First-principles data

* C₆H₂₂Cl₄N₂Sn [P1̄, No. 2]: HSE06+D3(BJ) calculated band gap 5.72 eV
* Pt [R3̄m, No. 166], ε_biax = +2% in the (0001) plane: r²SCAN calculated band gap 0.00 eV; vs expt.: unstrained Pt (phase not stated): band gap 0 eV (a metal, no gap)
* Al₅Ag₃ [Cm, No. 8]: HSE06 calculated band gap 0.00 eV
* Sc2PbSb [Cmcm]: PBEsol calculated band gap 0.00 eV
* Ni2CuSn [Fm-3m], -1% biaxial strain in the (111) plane: HSE06 calculated band gap 0.00 eV
* Pb₄Po₃Te [Pm3̄m, No. 221]: HSE06 calculated band gap 0.67 eV
* Hg₂CdMgSe₄ [P3m1, No. 156], ε_biax = -3% in the (0001) plane: r²SCANh calculated band gap 0.52 eV
* NpSbTe [P4/nmm]: LDA (VWN) calculated band gap 0.00 eV
* PtHf₃ [Cmcm, No. 63]: BLYP calculated band gap 0.00 eV
* RuKO₃ [P2₁/c, No. 14]: vdW-DF calculated band gap 0.00 eV
* Al₂AgS₃I [Cm, No. 8]: HSE06 calculated band gap 2.87 eV
* Mg2MnCl6 [C2/m], spins alternating (010) planes: HSE06 calculated band gap 5.01 eV
* Ni₂Sc₇Te₂ [Imm2, No. 44]: HSE06 calculated band gap 0.00 eV
* Sc₂Rb₂Sb₂S [I4/mmm, No. 139], at the lattice parameters of Rb₂Sc₂Bi₂S: LDA calculated band gap 0.00 eV
* MgCaO₄ [R3̄, No. 148], P1̄ configuration, 50% heteroatomic pairs: PBEsol calculated band gap 3.23 eV
* Nb2O5 [Pmma], +2% biaxial strain in the (001) plane, other dimensions held: HSE06 calculated band gap 2.56 eV; vs expt.: unstrained Nb2O5 (phase not stated): band gap 3.48 eV